formula, system, method, remark, "ΔE_rxn per molecule (vs uncoated surface + gas, negative if favourable) [eV]"
clean Al(111), "ordered monolayer of the alcohol C12H26O (R-OH → RO* + ½ H2, R = dodecyl), molecules packed at 4.84 per nm², 1 to a cell", BEEF-vdW on rev-vdW-DF2 geometries, not checked against measurements; a thicker slab binds a little more weakly, -1.53